Simulation summary

amorphous InGaZnO4 of low density (5.53 g/cm³), O atom (of a hydroxyl; neighbours Ga at 1.91 Å (which has 4 O), Zn at 2.01 Å (4 O), In at 2.41 Å (6 O); H at 0.996 Å; 1.0 Å from the defect) at interstitial H (charge +1; as a hydroxyl; nearest metals Zn at 2.4 Å, Ga at 2.5 Å, Ga at 2.5 Å, In at 2.6 Å and In at 3.0 Å), 1 eV broadening, energy scale calibrated to ZnO's measured peak | r2SCAN with half a core hole (remark: such values missed their lab check; a learned potential made the glass) | photon energy at which the O K-edge absorption cross section first reaches 0.25 Mb: 534.03 eV | O K-edge XAS centroid (528–548 eV): 540.53 eV | 1st peak energy in O K-XANES (of 3 peaks): 535.3 eV | position of the 2nd of 3 oxygen K-edge absorption peaks: 538.7 eV | energy position of peak 3 of 3 in the O K-edge absorption spectrum: 541.3 eV